DFT results

## interstitially incorporated Ga in amorphous Zn2SiO4, +3 charge state, average over supercells
r²SCAN results
remark: a learned potential made the glass
Bader charge on the gallium (Ga) atom before migration: 1.99 e
total magnetisation at the starting point of the migration path: 0.0 Bohr magnetons
NN distance of Ga (initial state, IS, of the migration path): 1.81 Å
initial-state strain energy of the glass matrix for migration: 6.12 eV

## hydroxylated β-Ga2O3(010) surface with 5.8 terminal and 5.8 bridging OH groups per nm², surface Ga atom (bonded to 5 O, and to O of the adsorbate; 1.7 Å below the adsorbate-free surface's top heavy atom) beside the adsorbed product of the step O-H* + AlMe2(OiPr) → O-AlMe(OiPr)* + CH4, surface coverage 0.73 nm⁻²
r2SCAN on r2SCAN+rVV10 geometries results
remark: the product may have lower forms
Bader atomic charge q(Ga) in the electronic ground state: 2.00 e
q_Bader(Ga) with the core hole (hole charge included): 2.40 e

## CuAu-I ordered InGaAs2 [P-4m2, no. 115], pair made of a carbon substitutional on arsenic and a tin substitutional on indium, alternating In and Ga (001) planes (real alloy largely random), charge state 0
r²SCAN results
Bader partial charge q on one gallium atom lying 4.3 Å from the defect center: 0.67 e
As Bader charge averaged over 2 atoms located 4.9 Å from the center of the defect: -0.70 e
Bader partial charge q on one arsenic atom lying 5.0 Å from the defect center: -0.70 e
Ga Bader charge averaged over 2 atoms located 5.4 Å from the center of the defect: 0.68 e
Bader partial charge q on one indium atom lying 5.8 Å from the defect center: 0.70 e
Ga Bader charge averaged over 2 atoms located 5.8 Å from the center of the defect: 0.67 e

## interstitially incorporated Ga in amorphous Ti35Al15N50, inserted into the largest voids, then relaxed, average over sites
r²SCAN results
remark: a learned potential made the glass
QB(Ga), relaxed site: 0.66 e
Bader volume of Ga at rest: 14.2 Å³
magnetic moment of Ga at its equilibrium site: 0 Bohr magnetons
nearest-neighbour distance from Ga at its equilibrium position: 2.00 Å

## w-AlN, pair made of a carbon substitutional on nitrogen and a gallium substitutional on aluminum, charge -1, atom: Ga with 1 C at 1.92 Å and 3 N at 1.98 to 1.99 Å, part of the defect
r²SCAN results
ground-state q_Bader(Ga): 1.47 e

## GaN(10-10), with one F on each top Ga and one H on each top N, surface Ga atom (bonded to 3 N, and to O of the adsorbate; 1.6 Å below the adsorbate-free surface's top heavy atom) beside reacted MoO2Cl2 (turned into Cl2FMoO2 (with F from the slab, on F and Ga)), surface coverage 1.01 nm⁻²
r2SCAN on r2SCAN+rVV10 geometries results
remark: other products may be lower
Bader atomic charge q(Ga) in the electronic ground state: 1.72 e
q_Bader(Ga) with the core hole (hole charge included): 2.07 e

## W2C [P-31m], Ga on C's site, the lowest of the inequivalent sites
r²SCAN results
q_Bader(Ga): -0.21 e
Ga magnetic moment: 0 Bohr magnetons
relaxation volume: 12.0 Å³
closest Ga-W contact: 2.34 Å

## cubic Ni3Si (nickel silicide) [Pm-3m, no. 221], gallium diffusion via vacancies, Ni-site substitutional–vacancy pair, vacancy also on the Ni site
r²SCAN results
Bader charge on Ga in the most stable configuration: 0.39 e
local magnetic moment on Ga in the most stable configuration: 0 Bohr magnetons
relaxation volume in the lowest-energy state: 0.7 Å³
shortest Ga–Ni interatomic distance in the most stable configuration: 2.37 Å
shortest Ga–Si interatomic distance in the most stable configuration: 2.57 Å

## Ru(0001), with a quarter layer of O in hcp hollows (2×2), Ga atom (bonded to 3 Cl, and to O of the surface) of intact adsorbed GaCl3, coverage 0.99 per nm²
r2SCAN on r2SCAN+rVV10 geometries results
remark: at best metastable, as a reacted form is lower
Bader atomic charge q(Ga) in the electronic ground state: 1.66 e
q_Bader(Ga) with the core hole (hole charge included): 1.86 e
adsorbate Bader electron gain in the core-hole state (overstates charge transfer): 0.60

## amorphous InGaZnO4 surface with OH at an areal density of 6.9 nm⁻², surface Ga atom (bonded to 4 O, and to N of the adsorbate; 1.0 Å below the adsorbate-free surface's top heavy atom) beside the adsorbed product of the step O-Zr(NMe2)3* + H2O → O-Zr(NMe2)2(OH)* + HNMe2 (earlier: Zr(NMe2)4 binds at O-H and loses NMe2 as HNMe2), surface coverage 0.86 nm⁻²
r2SCAN on r2SCAN+rVV10 geometries results
remark: one small patch, and a learned potential made the glass; the surface is metastable, as it has a lower form; the product may have lower forms
Bader atomic charge q(Ga) in the electronic ground state: 1.88 e
q_Bader(Ga) with the core hole (hole charge included): 2.25 e

## rutile GeO2 [P42/mnm, no. 136], pair made of a fluorine substitutional on oxygen and a gallium substitutional on germanium, charge 0, atom: Ga with 5 O at 1.87 to 1.94 Å and 1 F at 2.07 Å, part of the defect
r²SCAN results
ground-state q_Bader(Ga): 2.05 e